First-principles data

Formula; Space group; Method; Bulk elastic modulus [GPa]
Si5C3Ge2; I-4m2; HISS; 156
orthorhombic MgZrTiO₅; Cmc2₁; GGA-PBEsol; 157
rhombohedral Sc₂PdAl₃; R3̄m; GGA-PBEsol; 109
trigonal Th₂NSbO; P3m1; GGA-PBEsol; 123
tetragonal NdCuP₂; I4̄m2; PET-OMat-S (machine-learned potential); 96
orthorhombic AgHSe; Aem2; LDA; 21
cubic Co₃NiAl₈; Pm3̄m; PET-OMat-S (machine-learned potential); 113
trigonal Ga₄Al₂AsSb₅; P3m1; SevenNet-0 (machine-learned potential); 45